Simulation summary

Within r2SCAN+U+rVV10, Rb3CrCl7 (P4/mbm) is found to have a resistivity times mean free path along worst axis of 109 ×10⁻¹⁶ Ω m² and a spin polarisation of current of 99 %.